| compound | space group | theory | result |
|---|---|---|---|
| MoPt4 | I4/mmm | PET-MAD-S 1.6 (machine-learned potential) | shear modulus (Hill average) 84.92 GPa; Young's modulus (Hill average) 226.6 GPa; elastic constant C11 390.4 GPa; elastic constant C12 119.7 GPa; elastic constant C13 167.7 GPa; elastic constant C33 363.3 GPa |
| tetragonal SrPbTe2 | P4/mmm | PET-OMAD-S (machine-learned potential) | shear modulus (Hill average) 19.58 GPa; Young's modulus (Hill average) 50.06 GPa; elastic constant C11 63.80 GPa; elastic constant C12 40.20 GPa; elastic constant C13 8.60 GPa; elastic constant C33 96.87 GPa |
| orthorhombic V2CrSi6 | C222 | PET-OMat-S (machine-learned potential) | shear modulus (Hill average) 136.3 GPa; Young's modulus (Hill average) 327.2 GPa; Poisson's ratio (Hill average) 0.200; longitudinal speed of sound in a polycrystal 8.735 km/s; transverse speed of sound in a polycrystal 5.348 km/s; elastic Debye temperature 757.8 K |
| hexagonal RuCo7 | P-6m2 | SevenNet-l3i5 (machine-learned potential) | shear modulus (Hill average) 83.64 GPa; Young's modulus (Hill average) 217.3 GPa; elastic constant C11 279.0 GPa; elastic constant C12 138.4 GPa; elastic constant C13 104.7 GPa; elastic constant C33 372.5 GPa |
| monoclinic Ni5AgCu4Al2 | Cm | MACE-MPA-0 (machine-learned potential) | shear modulus (Hill average) 59.19 GPa; Young's modulus (Hill average) 157.0 GPa; Poisson's ratio (Hill average) 0.327; longitudinal speed of sound in a polycrystal 5.334 km/s; transverse speed of sound in a polycrystal 2.707 km/s; elastic Debye temperature 392.9 K |
| CdGePAs | Pc | PET-OMAD-S (machine-learned potential) | shear modulus (Hill average) 30.08 GPa; Young's modulus (Hill average) 78.23 GPa; highest zone-centre vibration of the computed cell 360.1 cm⁻¹; energy relative to the Cc order 2.244 meV/atom; Poisson's ratio (Hill average) 0.300; longitudinal speed of sound in a polycrystal 4.528 km/s |
| tetragonal Rb2CdPbTe4 | I-42m | BEEF-vdW | shear modulus (Hill average) 7.35 GPa; Young's modulus (Hill average) 18.85 GPa; elastic constant C11 24.84 GPa; elastic constant C12 9.17 GPa; elastic constant C13 6.53 GPa; elastic constant C33 36.27 GPa |
| hexagonal ScNi3B2 | P6/mmm | PET-OMat-S (machine-learned potential) | shear modulus (Hill average) 108.5 GPa; Young's modulus (Hill average) 276.7 GPa; elastic constant C11 335.4 GPa; elastic constant C12 121.1 GPa; elastic constant C13 147.5 GPa; elastic constant C33 342.5 GPa |